Q: What does r²SCAN+rVV10 give for the reaction W-O + H2 → W-H + H-O of one molecule with one W-O bond in amorphous-phase WO3 (reactant geometry with the molecule by one typical bond, r(W–O) = 2.02 Å, θ(W–O–W) = 170°, CN(attacked W) = 5 O, CN(leaving O) = 2 W) (remark: a learned potential made the glass; its cells are open ones, with large voids)?
A: The distance between the attacked W and the leaving O is 2.02 Å, the distance from the molecule-derived attacking H to the attacked W site is 3.25 Å, the distance between the molecule's attacking and transferred hydrogen atoms is 0.75 Å and the internuclear distance r from the migrating H to the leaving-group O is 2.98 Å.